{"formula": "La2O2Te", "sg": "I4/mmm", "case": "Sb substitutional on Te (SbTe)", "xc": "the study of a defect (r2SCAN, along one configuration coordinate)", "width of the defect's emission band at half its height, at 300 K [eV]": 0.36, "defect's Huang-Rhys factor": 18.3}